| compound | case | theory | remark | result |
|---|---|---|---|---|
| sapphire (Al$_2$O$_3$) | Ru$_{Al}$, net spin 0 μB at charge -1 and 1 μB at charge -2 | DD-r²SCAN | one charge is never the lowest (negative U) | E(-1/-2) - E$_{VBM}$ 8.83 eV; E$_{CBM}$ - E(-1/-2) 1.32 eV |
| the reaction Ir(acac)(CO)2* → Ir(acac)(CO)* + CO* on Ir(111) precovered with 5.0 O per nm² | 1.61 nm² cell, acac: acetylacetonate | rev-vdW-DF2 | - | stretched Ir-C bond length in the TS geometry (bond breaking) 3.00 angstrom; imaginary frequency of the transition state (magnitude, rigid slab) 42 cm-1; total net Bader charge of the adsorbed species in the TS geometry 0.05 e; ΔE$_{ZPE}$‡ for the forward reaction -0.02 eV |
| chain-C6 adsorbed on Si-terminated NiSi2(111) | chain-C6: a chain of bare carbon atoms | rev-vdW-DF2 | the surface itself rearranges | shortest C-Si distance (adsorbate C, surface Si) 1.83 angstrom; shortest C-Ni distance (adsorbate C, surface Ni) 2.01 angstrom; longest carbon-carbon bond length in the adsorbate 1.46 angstrom |
| an interstitial O2 molecule in amorphous In-Ga-Zn oxide (In:Ga:Zn = 5:1:3) | at a site beside a void where it rests at charge 0 as a triplet O2 molecule, with O bonded to no metal, and O bonded to no metal, Fermi level at the conduction band minimum, against O2 gas | HSE06 | a learned potential made the glass; not checked against measurements, and a related check on crystals missed; without dispersion; one site in one model | formation energy at charge 0 0.83 eV; formation energy at charge -1 0.43 eV |
| bare anatase TiO2(101) | Cl atom (in Cl3MoO; bonded to Mo, and to Ti of the surface) of reacted MoOCl4 (split into Cl3MoO (on O and Ti) and Cl (on Ti)), coverage 0.86 per nm² | PBEsol ΔSCF on r²SCAN+rVV10 geometries | its lab check passed, but had no case like this; other products may be lower | Cl 2p3/2 binding energy (referenced to the vacuum level of the adsorbate-free surface, calibrated to one measured line) 203.96 eV |
| the reaction RuF2* + H* → RuF* + HF* on Ru(0001) | - | r²SCAN+rVV10//rev-vdW-DF2 | the same calculation in rev-vdW-DF2 missed its lab check; a lower path, on which other bonds change too, may exist | E$_a$ relative to separately adsorbed reactants 1.31 eV |
| H$_2$/Al$_3$Ta(110) (Al-terminated) | - | detailed balance with unit sticking on rev-vdW-DF2 | this method missed its lab check on binding energies | log10 of the rate constant for desorption in s⁻¹ at 200 °C 11.6; log10 of the rate constant for desorption in s⁻¹ at 300 °C 11.5; log10 of the rate constant for desorption in s⁻¹ at 400 °C 11.5 |
| a-SiBCN containing 8 at.% H (Si$_{28}$B$_{24}$N$_{54}$C$_8$H$_{10}$ cell) | reaction B-N + H2 → B-H + H-N of one molecule with one B-N bond, at one 1.46 Å bond picked as typical, with the attacked B bonded to 2 N and 1 C, and the leaving N to 2 B and 1 Si at angles of 113° and 137° to the bond | r²SCAN+rVV10 | this method missed its lab check on reaction energies; the glass is a bond-switching model; this glass's gap and easiest reactions may be those of defects | ΔE$_r$ with respect to the isolated gas molecule and the empty glass host (exothermic if < 0) -0.30 eV |